Simulation summary

HSE06 predicts that MnO3Tl [Pnma, orthorhombic] has a calculated energy band gap of 0.00 eV. r²SCAN predicts that Ga2AlB3 [P21/m] has a calculated energy band gap of 0.00 eV. HSE06 gives LiCu2BP2O8(OH)2 [C2/c] a calculated energy band gap of 4.20 eV. r²SCAN+rVV10 gives AgSbTe [P2/c, monoclinic] a calculated energy band gap of 0.00 eV.